Computed values

We ran MACE-MPA-0 (machine-learned potential) on Bi substituting for Ge (site 2 of 3) in CaGeO3 wollastonite in P-1 (1 in 6) and found that its substitutional energy is 3.3 eV.
When a mercury atom occupying a zinc lattice site (HgZn) in ordered Cs2Cd0.5Zn0.5Pb in C2/m (1 in 4) is calculated with DFT-r2SCAN, the substitutional energy is -0.4 eV.
We ran DFT-PBEsol on a niobium atom occupying a tantalum lattice site (NbTa) in Ba3LaTa2O9 in P-3m1 (1 in 6) and found that its substitutional energy is 0.3 eV.
When a sulfur atom occupying a tellurium lattice site (STe) (next to 3 In) in ordered In0.75Ga0.25Te0.25Se0.75 in Cm (1 in 6) is calculated with rVV10, the substitutional energy is -0.9 eV.
When Ru substituting for Ge in diamond-cubic Ge in Fd-3m (1 in 54) is calculated with DFT-HSE06 (remark: doubtful: it includes the strain energy of another functional's geometry), the substitutional energy is 1.4 eV.
We ran SG4 on a mercury atom occupying a gallium lattice site (HgGa) (site 3 of 3) in YCu6Ga6 in C2/m (1 in 12) (remark: doubtful: it includes the strain energy of another functional's geometry) and found that its substitutional energy is 0.8 eV.
We ran rVV10 on a silicon atom occupying an aluminum lattice site (SiAl) (next to 4 P) in ordered In0.25Al0.75P0.75Sb0.25 in R3m (1 in 12) and found that its substitutional energy is 1.9 eV.
We ran DFT-r2SCAN on a potassium atom occupying a barium lattice site (KBa) (site 1 of 2) in Ba3LaTe4 in Cmmm (1 in 12) and found that its substitutional energy is 0.7 eV.
We ran MACE-MPA-0 (machine-learned potential) on Pt substituting for Co (site 1 of 2) in Co2Si in Pnma (1 in 16) and found that its substitutional energy is 0.0 eV.
When Hf substituting for Zr (site 2 of 2) in CaZr3N4 in P63/mmc (1 in 18) is calculated with DFT-HSE06, the substitutional energy is -0.1 eV.
We ran PET-OMat-S (machine-learned potential) on an aluminum atom occupying a silicon lattice site (AlSi) (site 1 of 3) in Sr4GaSi3 in Pmm2 (1 in 12) and found that its substitutional energy is 0.5 eV.
When a hafnium atom occupying a titanium lattice site (HfTi) in TiWRu3Co3 in P-4m2 (1 in 4) is calculated with DFT-PBEsol, the substitutional energy is 0.2 eV.
We ran DFT-PBEsol on Ge substituting for Al in MgAl2O4 spinel in Fd-3m (1 in 16) and found that its substitutional energy is 5.8 eV.
When a tungsten atom occupying a tantalum lattice site (WTa) in Ba2CoTaO6 in Fm-3m (1 in 4) is calculated with AM05 (remark: doubtful: it includes the strain energy of another functional's geometry), the substitutional energy is 2.3 eV.
We ran DFT-PBEsol on a zinc atom occupying a gold lattice site (ZnAu) in Fr4AuBr3 in Cmmm (1 in 4) and found that its substitutional energy is 1.6 eV.
We ran MACE-MPA-0 (machine-learned potential) on As substituting for P in a sheet of P (1 in 48) (remark: doubtful: it relaxed to a cell whose proportions differ from the given one's by over 8%) and found that its substitutional energy is 0.2 eV.
We ran DFT-PBEsol on Ru substituting for Ge in Ti5Ge3 in P63/mcm (1 in 12) and found that its substitutional energy is 1.7 eV.
When a sodium atom occupying a copper lattice site (NaCu) in stannite-type Cu2ZnSiTe4 (1 in 10) is calculated with TM (remark: doubtful: it includes the strain energy of another functional's geometry), the substitutional energy is -0.8 eV.
When a silver atom occupying a gold lattice site (AgAu) in Pd3Au2In3 in P63/mcm (1 in 8) is calculated with GAM, the substitutional energy is 0.0 eV.
When a silicon atom occupying an arsenic lattice site (SiAs) in Ca3AsP2 in P-62m (1 in 6) is calculated with SCAN+rVV10 (remark: doubtful: it includes the strain energy of another functional's geometry), the substitutional energy is 2.1 eV.
When a niobium atom occupying a tantalum lattice site (NbTa) in Ta3Cu in Pm-3n (1 in 24) is calculated with r2SCAN-L (remark: doubtful: it includes the strain energy of another functional's geometry), the substitutional energy is -0.1 eV.
When a tin atom occupying an indium lattice site (SnIn) (site 1 of 6) in ordered In0.75Al0.25N in P3m1 (1 in 18) is calculated with PET-OMat-S (machine-learned potential), the substitutional energy is 0.1 eV.
We ran DFT-PBEsol on Li substituting for Al in B2 PdAl in Pm-3m (1 in 16) (remark: doubtful) and found that its substitutional energy is 0.0 eV.
When a niobium atom occupying a barium lattice site (NbBa) in cubic barium stannate (1 in 8) is calculated with DFT-PBEsol, the substitutional energy is 4.7 eV.